tetragonal TiAl₄ (I4/m, No. 87) by r2SCAN -> bulk modulus 105 GPa
rhombohedral Ga₂Al₂B₃As₇ (R3m, No. 160) by MACE-MPA-0 (machine-learned potential) -> bulk modulus 73 GPa
tetragonal BaSnCl₄ (P4/mmm, No. 123) by LDA -> bulk modulus 50 GPa
tetragonal K₂CdSiTe₄ (I4̄2m, No. 121) by PBEsol -> bulk modulus 20 GPa